DFT results

Within r²SCAN, the (110) surface plane of cubic MoCoGa (F$\bar{4}$3m) (5.9-Å-thick slab) is found to have a calculated electronic band gap of 0.00 eV.
The (100) surface plane of tetragonal YGeS (I4/mmm) (3.7-Å-thick slab) was studied in rev-vdW-DF2, where its calculated electronic band gap equals 0.00 eV.
Within HISS, the (001) surface plane of cubic Bi$_{5}$Se$_{8}$ (F$\bar{4}$3m) (17.9-Å-thick slab) is found to have a calculated electronic band gap of 0.00 eV.
orthorhombic Sc$_{6}$Ag$_{5}$Sn (Immm) was studied in HSE06, where its calculated electronic band gap equals 0.00 eV.